First-principles data

At the r²SCAN+rVV10 level, an isolated Sb adatom on the bare InP(110) surface (remark: this method missed its lab check on barriers; a lower route may have been missed) shows a hopping diffusion barrier E_hop along the lowest-barrier direction of 0.435 eV.
At the HSE06 on r²SCAN geometries level, AlP (F-43m) with Si on 1.56% of the Al sites (3.8×10²⁰ cm⁻³) (periodic array of neutral dopants, at the undoped r2SCAN lattice, no spin-orbit coupling) (remark: not checked against measurements) shows an electron Fermi energy (EF − Ec) with the donors replaced by host atoms and their electrons compensated by jellium of 0.245 eV.
According to r²SCAN on r²SCAN+rVV10 geometries, a surface O atom (bonded to 2 H and Ta; donating an H bond to O; 2.1 Å below the adsorbate-free surface's top heavy atom) beside reacted acetic acid (split into C2H3O2 (on Ta) and H (on O)) on amorphous Ta2O5 with 4.7 OH per nm² (coverage 0.79 per nm²) (remark: one small patch, and a learned potential made the glass; the surface is metastable, as it has a lower form; other products may be lower) has a ground-state QTAIM charge of O of -1.30 e and an atoms-in-molecules (AIM) charge on O with the core vacancy present and its charge counted of -0.86 e.
According to DFT-PBEsol, the band of the antisymmetric C-H stretch of CH3 bonded to three Mo (the lower in wavenumber of 2 such; one mode per cell) at the reacting site after the step NMe2* → NMe* + CH3* (earlier: NMe2 is adsorbed alone) on bare Mo(110) (1.1 nm² cell) (remark: such values missed their lab check in r2SCAN+rVV10; the product may have lower forms) has a harmonic frequency of 2656 cm⁻¹.
According to DFT-PBEsol, the band of the Si-N stretch of NH2 bonded to Hf and Si (4 modes per cell) at the reacting site before the step N-H* + N-HfCl3* → (N)2HfCl2* + HCl (earlier: HfCl4 binds at N-H and loses Cl as HCl) on β-Si3N4(0001) with 6.0 NH2 and 6.0 NH per nm² (1.5 nm² cell) has a mean length of the bonds involved in the stretch of 1.764 Å.
According to RPBE//rev-vdW-DF2, the reaction Ti(N(CH3)2)3(Cp)* → Ti(CH3NCH2)(N(CH3)2)2(Cp)* + H* on N/Ti-terminated TiN(100) (remark: the barrier may be too low, as DFT didn't follow the whole path) has an ETS − E(gas-phase reactant) of 2.82 eV.
At the rev-vdW-DF2 level, solid Al2(tBu)4(C2H5N2)(NH2) (C2H5N2 has SMILES C=N[N-]C) (molecular crystal, space group P21/c, 4 formula units per primitive cell) shows a crystal density of 1.055 g/cm³ and a lattice parameter along the unique axis of 13.620 Å.
According to HSE06 ΔSCF on r²SCAN+rVV10 geometries, a C atom (in C5H8O2; bonded to O and 2 C, and to C of the surface) of reacted acetylacetone (enol) (turned into C6H11O2 (with CH3 from the slab, on Si)) on amorphous SiO2 terminated with 2.1 OSiMe3 and 2.1 OH per nm² (coverage 0.69 per nm²) (remark: not checked against measurements; one small patch, and a learned potential made the glass; the surface is metastable, as it has a lower form; other products may be lower) has a ΔBE(C 1s) vs. C bound to O and 2 C in Hacac(g), with bonds of 1.25, 1.43 and 1.50 Å to heavy atoms of -1.50 eV.
At the rev-vdW-DF2 level, Zr(C2H4)Br3 adsorbed on Al-terminated D023-ZrAl3(110) shows a shortest Zr–Al bond length between adsorbate and surface of 2.87 Å, a minimum Zr(ads)-Zr(surf) bond distance of 3.02 Å, a shortest Br–Al bond length between adsorbate and surface of 2.57 Å, a shortest C–Al bond length between adsorbate and surface of 2.05 Å, a largest Zr-Br bond length inside the adsorbate of 2.71 Å and a zirconium–carbon bond length in the adsorbate of 2.53 Å.
At the r²SCAN on r²SCAN+rVV10 geometries level, a surface W atom (bonded to 10 W, and to Ti of the adsorbate; level with the adsorbate-free surface's top heavy atom; one of 2 alike) beside the adsorbed product of the step TiCl3* → TiCl2* + Cl* (earlier: TiCl4 dissociates at its bond to Cl) on bare W(110) slab (coverage 0.88 per nm²) (remark: the product may have lower forms) shows a ground-state QTAIM charge of W of -0.18 e and an atoms-in-molecules (AIM) charge on W with the core vacancy present and its charge counted of -0.81 e.
According to r²SCAN with semicore states, an In atom (bonded to 6 O at 2.08 to 2.33 Å) in amorphous In-Zn mixed oxide with a molar In-to-Zn ratio of 1:2 (defect-free, quenched sample 7) (remark: such values missed their lab check, which had only other elements; a learned potential made the glass) has a ¹¹⁵In C_Q of 289 MHz.
At the transition-state theory with Eckart tunneling on ωB97M-V//ωB97X-D3(BJ) level, the gas-phase oxidative addition Rh(EtCp)(CO) + CH3CH2I → Rh(C2H5)(EtCp)I(CO) (remark: this method missed its lab check on rates; overstated, as the saddle lies below the reactants; may be far slower at low pressure; backside and radical paths weren't searched) shows a log10 of the fraction of collisions leading to reaction at 100 °C (high-pressure limit) of -4.9, a log10 of the fraction of collisions leading to reaction at 200 °C (high-pressure limit) of -5.2, a log10 of the fraction of collisions leading to reaction at 300 °C (high-pressure limit) of -5.4 and a log10 of the fraction of collisions leading to reaction at 400 °C (high-pressure limit) of -5.6.
At the ωB97X-D3(BJ) level, the gas-phase abstraction Co(acac)2 + Cl → Co(CH3C(O)CHC(CH2)O)(acac) + HCl (acac: acetylacetonate) shows an activation entropy at 298 K and 1 bar (from separated reactants, quintet path) of -109.3 J/(mol K) and a zero-point contribution to the activation enthalpy (from separated reactants, quintet path) of -18.0 kJ/mol.
According to HSE06 on r²SCAN geometries, an O atom (neighbours Ga at 1.86 Å (which has 4 O), Ga at 1.89 Å (5 O), In at 2.08 Å (4 O); 3.21 Å from the defect) at an O vacancy holding one H (charge 0; as H on metal; the missing O was bonded to 1 In and 2 Ga; nearest metals Ga at 1.7 Å, Ga at 2.1 Å, In at 3.0 Å, Ga at 3.2 Å and Ga at 3.3 Å) in amorphous In-Ga-Zn-O (In:Ga:Zn = 1:4:1) (remark: not checked against measurements; a learned potential made the glass; it may ionize in a larger cell; this form is never the stable one in HSE06) has an isotropic ¹⁷O hyperfine constant a_iso of -55.3 MHz, an oxygen-17 principal hyperfine parameter A of smallest magnitude of -45.3 MHz, an oxygen-17 principal hyperfine parameter A of intermediate magnitude of -45.6 MHz and an oxygen-17 principal hyperfine parameter A of largest magnitude of -75.0 MHz.
According to PBEsol (partly with r²SCAN force constants) + T-matrix and Boltzmann transport, interstitial Fe in zinc-blende ZnSe (F-43m) (charge +1, 3 unpaired electrons, no free-carrier scattering) (remark: the same calculation in r2SCAN missed its lab check on dopants that give free carriers; the defect's scattering is probably a little low; leaves out scattering by the defect's spin or reorientation) has a lattice thermal conductivity at room temperature for a defect concentration of 1 × 10¹⁷ cm⁻³ of 18.1 W/(m K), a phononic thermal conductivity at room temperature with 1 × 10¹⁸ defects per cubic centimeter of 18.0 W/(m K), a κL at room temperature with 1 × 10¹⁹ defects/cm³ of 16.8 W/(m K), a κ_latt(300 K) at a defect concentration of 1×10²⁰ cm⁻³ of 12.2 W/(m K) and a κph (T = 300 K, n_def = 1 × 10²¹ cm⁻³) of 5.62 W/(m K).
At the rev-vdW-DF2//r²SCAN+rVV10 level, the removal of one surface atom as Ru(g) on Ru(10-10) surface carrying 1.1 adsorbed bromine atoms per nm², with no termination before adsorption (0.92 nm² cell) (remark: not checked against measurements; an upper bound; its electronic state is in doubt; r2SCAN+rVV10's magnetism here may be an artefact) shows an energy of removal at the most favourable site found, using surface ligands where any are needed of 8.35 eV.
According to r²SCAN+rVV10, rock salt GaN with Li on 8.33% of the cation sites and Zr on 16.7% of the cation sites (stress-free, one quasi-random Ga36Zr8Li4N48 cell) has an average effective coordination number of N of 5.6 and a mean bond length at N sites of 2.131 Å.
At the RPBE//rev-vdW-DF2 level, CH3CH2OH* → CH3CH2O* + H* on Cp-precovered Rh(111) (1.9 Cp/nm²) (1.57 nm² cell) shows a reverse activation barrier from the separately adsorbed products of 0.77 eV.
According to LAK on r²SCAN geometries, an In atom (bonded to 5 O; 3.31 Å from the defect) at an O vacancy (charge 0; the missing O was bonded to 2 In and 1 Ga; nearest metals In at 1.6 Å, Ga at 1.7 Å, In at 2.6 Å, In at 3.3 Å and In at 3.6 Å) in amorphous In-Ga mixed oxide with a molar In-to-Ga ratio of 2:1 (remark: such values missed their lab check, which had only other elements; a learned potential made the glass) has a ¹¹⁵In C_Q of 145 MHz.
According to DFT-HSE06, an O vacancy with added H near the interface of SiO2 on Si(001) (5.3 Å into the amorphous SiO2 from interface 1) (remark: one site in one model; not checked against measurements) has a H binding energy at fixed charge state q = +1 (free-atom reference, positive = bound) of 5.03 eV, a H binding energy at fixed charge state q = 0 (free-atom reference, positive = bound) of 0.84 eV, an energy gained on binding a free hydrogen atom when the Fermi level lies at the valence band maximum of silicon of 1.83 eV, an Eb vs. free H atom (EF at Si midgap, positive if bound) of 1.27 eV and a hydrogen binding energy referenced to the free atom for a Fermi level at the silicon conduction band edge (positive when bound) of 0.84 eV.
At the RPBE//rev-vdW-DF2 level, the reaction Sc(CH3NCH2)(N(CH3)2)2* → Sc(N(CH3)2)2* + CH3NCH2* on Sc/Si-terminated ScSi(010) (axes c < a < b) (remark: further bonds break past the saddle) shows an activation energy from the adsorbed reactant of 1.61 eV.
According to DFT-r2SCAN, an In atom (bonded to 6 O; 2.75 Å from the defect) at interstitial H (charge +1; as a hydroxyl; nearest metals In at 2.4 Å, In at 2.7 Å, In at 2.8 Å, In at 2.9 Å and In at 3.7 Å) in non-crystalline In2O3 (remark: such values missed their lab check, which had only other elements; a learned potential made the glass) has a ¹¹⁵In C_Q of 179 MHz and an asymmetry ηQ of the quadrupole coupling tensor of 0.88.
At the DFT-HSE06 level, the Sc_Zr–Ta_Zr complex in monoclinic ZrO2 (in its lowest form at each charge) (remark: the supercell may bias an open shell's anisotropy; its two charges lie on unlike sites or axes; not checked against measurements) shows a thermodynamic transition level ε(0/-1) relative to the valence band maximum at a hydrostatic volumetric strain of -1.5% of 4.859 eV, a thermodynamic transition level ε(0/-1) relative to the valence band maximum at a hydrostatic volumetric strain of +1.5% of 4.792 eV, a (0/-1) charge transition level above the VBM at -2% biaxial strain in the (001) plane of 4.993 eV, a (0/-1) charge transition level above the VBM at +2% biaxial strain in the (001) plane of 4.691 eV, a (0/-1) charge transition level above the VBM at -1% strain under uniaxial stress along [100] of 4.865 eV and a (0/-1) charge transition level above the VBM at +1% strain under uniaxial stress along [100] of 4.765 eV.
At the DFT-r2SCAN level, an O vacancy near the interface of HfO2/SiO2 on the Si(110) substrate (1.2 Å into the amorphous SiO2 from interface 1, the upper (110) face of Si against SiO2, at a site bonded to 2 Si) (remark: one site in one model; one charge is only metastable; the defect moves or rebonds away from this site; the same calculation in HSE06 missed its lab check) shows an ε(+2/0) − E_VBM, Si of -0.69 eV and an ε(0/-1) − E_VBM, Si of 1.21 eV.
At the r²SCAN ΔSCF on HSE06 geometries level, a Si atom (bonded to 1 O at 1.65 Å and 3 Si at 2.37 to 2.49 Å; 1.3 Å from the defect's centre; 0.4 Å into the Si from the Si/SiO2 interface at the channel's upper face) at an O vacancy (charge 0; 0.1 Å into the amorphous SiO2 from the Si/SiO2 interface at the channel's upper face) in a stack of Hf0.5Zr0.5O2/SiO2 bilayer on (001) silicon (remark: atoms' shifts narrowly missed their lab check; one small model of the interface; the frozen core made Si's shifts 12% too large in test molecules) shows a Si 2p binding energy minus its mean over interior atoms of the silicon without the defect of 1.19 eV.
According to optB88-vdW//rev-vdW-DF2, SiH3N(CH3)2 on Si-terminated tetragonal WSi2(112) with 8.0 preadsorbed Cl atoms per nm² (1.24 nm² cell) (remark: the same calculation in rev-vdW-DF2 missed its lab check on clean surfaces; the surface itself rearranges; the layer has a lower arrangement that the search missed; may include a further rebuilding of the surface; it binds differently on the clean surface) has a change in E_ads with respect to the pristine surface (positive = less strongly bound) of 0.78 eV.
According to ωB97X-D3(BJ), the gas-phase reaction Ru(cyclo[CHCHCHCHN])(EtCp) + Si(OH)3(Si(OH)3) → Ru(Si(OH)3)(EtCp) + Si(OH)3(cyclo[NCHCHCHCH]) (second reactant: a molecular model of an oxygen vacancy, which is an Si-Si bond; surface modeled: silica) has a r_Si–N (new bond in product 2) of 1.74 Å, a Mayer bond order of the new Si-N bond in the second product of 1.01 and a q(Si) (Hirshfeld, second product) of 0.57 e.
According to r²SCAN + T-matrix and Boltzmann transport, H on Te's site in ZnTe (F-43m) (charge +1, H relaxed off the site, like an interstitial beside a vacancy, no free-carrier scattering, 1e20 defects/cm³) (remark: this method missed its lab check on dopants that give free carriers; the defect's scattering is probably a little low) has a κ_lat(200 K) of 9.21 W/(m K), a κ_lat(400 K) of 5.98 W/(m K) and a κ_lat(600 K) of 4.44 W/(m K).
According to DFT-HSE06, an added O atom (bonded to 1 H at 0.96 Å, 1 Ga at 1.84 Å and 1 Al at 1.96 Å; 0.7 Å into the amorphous Al2O3 from the interface at the Ga face (0001) of Al0.25Ga0.75N) at a Ga dangling bond (backed by three N) with added OH (charge 0; 0.3 Å into the amorphous Al2O3 from the interface at the Ga face (0001) of Al0.25Ga0.75N) in a stack of Al2O3-covered Al0.25Ga0.75N(0001) (remark: one small model of the interface; the glass has partly ordered) has a ground-state intrinsic atomic orbital (IAO) charge on the oxygen atom of -0.73 e.
According to PBE0-D3(BJ)/SMD//B3LYP-D4, Si-Si bond cleavage in SiF3-SiH(SiH3)2 (a cluster model of silicon) by HF in aqueous solution (3 further explicit waters, etchant at 1 mol/L, an alternative to the lowest path found, associative path) (remark: this method missed its lab check) has an overall free-energy barrier ΔG‡ (25 °C, largest climb from the reactants or any earlier minimum) of 91.1 kJ mol⁻¹.
According to r²SCAN with HSE06 band edges, Mn on Ga's site in GaAl7N8 (Cm) (an ordered alloy) (remark: less sure for a partly filled d or f shell; the host's gap may be too narrow; this method missed its lab check) has an E(+2/+1) - E_VBM of 1.15 eV, an E_CBM - E(+2/+1) of 4.08 eV, an E(+1/0) - E_VBM of 1.75 eV, an E_CBM - E(+1/0) of 3.48 eV, an E(0/-1) - E_VBM of 2.63 eV and an E_CBM - E(0/-1) of 2.60 eV.
At the PBEsol on r²SCAN+rVV10 geometries level, a T-phase (P42/nmc) HfO2 (101) film with 8 layers of metal ions and vacuum on both sides (indexed on a 3.6 × 3.6 × 5.2 Å cell, with 4 H2O taken up on each face per 45 Å² cell) (remark: not checked against measurements) shows a parent-crystal ΔE vs. bulk monoclinic (P21/c) of 134.8 meV per cation.